| compound | system | functional | net spin on all the Al atoms [electrons] | net spin on all the O atoms [electrons] | net spin on all the Pd atoms [electrons] |
|---|---|---|---|---|---|
| α-Al2O3 | palladium-on-aluminum substitution (Pd_Al), charge 0, spin 1/2, about C1 symmetry | DFT-HSE06 | 0.00 | 0.38 | 0.62 |